DFT results

HSE06 predicts that the (100) surface of Pt4Ni3Ga (I4/mmm) (9.6 Å film) has a calculated band gap of 0.0 eV.
r2SCAN gives the (100) surface of CoNi3Al3 (Imm2) (5.3 Å film) a work function of 4.3 eV.
r2SCAN gives the (11-20) Ta2VO6 surface (P-31m, trigonal) (7.7 Å film) a surface energy of 1.5 J/m².
PBEsol predicts that YMoN3 (C2/c, monoclinic) has a volume of 14 Å³ per atom.
HSE06 gives the (110) GeSi2 surface (I4_1/amd, tetragonal) (8.3 Å film, hydrogen-capped) a distance between the film's outermost nuclei other than H of 6.862 Å and a shortest distance between two atoms other than H of 2.337 Å.
HSE06 gives the (100) SrRhGa3 surface (I4mm, tetragonal) (6.5 Å film) a calculated band gap of 0.0 eV.
rVV10 predicts that neutral antisite tellurium on the selenium sublattice (Te_Se) (site 4 of 6) in Hf4SSe6Te (Cm, monoclinic) (36-atom cell) (remark: doubtful: the average over energy may be far from the value at the Fermi level itself, and can even change the other way) has a density of states within about 0.4 eV of the Fermi level of 0.133 states/eV per atom.
HSE12 gives the (11-20) TiPd4Al3 surface (R-3m, rhombohedral) (4.3 Å film) a density of states within about 0.2 eV of the Fermi level of 0.521 states/eV per atom.
PBEsol predicts that LiAuC2 (P-6m2, hexagonal) (remark: doubtful: two programs disagree under PBEsol) has an energy of formation of 0.3 eV per atom.
GW (G0W0 from r2SCAN) predicts that a silicon substitutional on phosphorus (Si_P) in FePS (P2_1/c, monoclinic) (12.5% Si) has a calculated widest gap near the Fermi level of 0.301 eV and a calculated gap between filled and empty levels of 0.301 eV. In experiments on undoped FePS (arsenopyrite type, P21/c), the band gap is 0.25 eV (ceramic, thermal gap, from data above 500 K, resistivity versus temperature).
HSE06+D3(BJ) gives neutral interstitial fluorine (F_i) in Mg2VI6 (P-31m, trigonal) (27-atom cell) (remark: doubtful) a calculated widest gap near the Fermi level of 0.923 eV.
HSE06 predicts that a silicon substitutional on germanium (Si_Ge) in GeAs2Te4 (R-3m, rhombohedral) (1 in 4) has a calculated widest gap near the Fermi level of 0.444 eV and a calculated gap between filled and empty levels of 0.444 eV.
r2SCAN predicts that the (11-20) MnCu3Al6 surface (P3m1, trigonal) (4.1 Å film) has a work function of 4.5 eV.
PBEsol predicts that neutral antisite copper on the lithium sublattice (Cu_Li) in LiSr2CuO4 (P4/mmm, tetragonal) (32-atom cell) (remark: doubtful) has a net spin moment of the cell of 0.222 μB and a largest spin moment on one atom of 0.083 μB.
PBEsol predicts that a neutral P-on-Sb antisite (site 1 of 3) in Ga8PAs4Sb3 (R3m) (48-atom cell, from the pure elements) has a defect formation energy of -0.7 eV.
r2SCAN+D3(BJ)-ATM gives Au substituting for Zn (12-fold site) in Zr3Zn3N (Fd-3m) (1 in 12) a substitution energy of -0.5 eV.
r2SCAN+D4 predicts that a phosphorus substitutional on selenium (P_Se) (6-fold site) in Bi8Se3 (C2/m, monoclinic) (1 in 9) has a calculated gap between filled and empty levels of 0.000 eV.
HSE06 predicts that the (010) Ga3NPSb surface (Cm, monoclinic) (3.7 Å film) has a calculated smallest direct gap of 2.648 eV.
r2SCAN predicts that Nb3Mo4 (R-3, rhombohedral) has a density of states within about 0.4 eV of the Fermi level of 0.595 states/eV per atom.
HISS predicts that As substituting for S in CdHg2SSe2 (Cm) (1 in 6) has a calculated widest gap near the Fermi level of 0.565 eV, a calculated gap between filled and empty levels of 0.565 eV and a largest spin moment on one atom of 0.387 μB.
HISS gives the (100) Ti3Au4Al surface (I4/mmm, tetragonal) (6.6 Å film) (remark: doubtful) a work function of 4.3 eV.
HSE06 predicts that neutral antisite molybdenum on the tellurium sublattice (Mo_Te) (site 4 of 7) in TiMo3STe7 (Pm, monoclinic) (24-atom cell) has a density of states within about 0.4 eV of the Fermi level of 0.380 states/eV per atom.
PBEsol gives the (100) Sc2ZrO surface (Cmmm, orthorhombic) (4.8 Å film) a surface energy of 1.3 J/m².
r2SCAN predicts that the (010) Sc3Ru2Co surface (Cmmm, orthorhombic) (6.6 Å film) has a surface energy of 2.2 J/m².
r2SCAN gives Zn substituting for Ga (site 2 of 3) in Ga3Al3AsSb5 (P3m1) (1 in 12) a lattice constant a of 4.293 Å, a lattice constant c of 21.07 Å, a mean distance from the doped site to its 4 nearest neighbours of 2.608 Å and a change in volume per atom of -0.199 %.
HSE06 predicts that a lead substitutional on gold (Pb_Au) in CaAuBi (Cmc2_1, orthorhombic) (1 in 8) has a substitution energy of 2.2 eV.
MACE-MPA-0+D3(BJ) (machine-learned potential) predicts that Pb2TiSnO6 (I4mm, tetragonal) has an energy of formation of -2.1 eV per atom.
optB88-vdW gives Sr2CaIr (Pnma, orthorhombic) (remark: doubtful: it includes the strain energy of another functional's geometry) an energy of formation of -0.3 eV per atom.
r2SCAN predicts that a phosphorus substitutional on arsenic (P_As) (site 3 of 4) in CoPdAs6 (C2/m, monoclinic) (1 in 24) has a lattice constant a of 11.83 Å, a lattice constant b of 8.416 Å, a lattice constant c of 8.436 Å, a mean distance from the doped site to its 4 nearest neighbours of 2.398 Å and a change in volume per atom of -0.702 %.
r2SCAN gives a neutral vacant gold site (Va_Au) in ZrAuInSn (Pmmm, orthorhombic) (32-atom cell, from the pure elements) a defect formation energy of 0.8 eV.
r2SCAN gives the (001) surface of Co4Pt3 (I4/mmm) (12.5 Å film) a mean distance to the nearest neighbour of 2.520 Å, a distance between the film's outermost nuclei of 10.38 Å and a shortest distance between two atoms of 2.449 Å.
MS-B86bl predicts that La8Rh5Ag (I-4, tetragonal) has a density of states within about 0.4 eV of the Fermi level of 0.611 states/eV per atom.